DFT results

AgCuAsP₃ [P2₁], temperature: 600, doping: 19 | r2SCAN's bands with HSE06's correction to the gap (with spin-orbit coupling) | computed band gap (+) or band overlap (−) with spin–orbit coupling 1.28 eV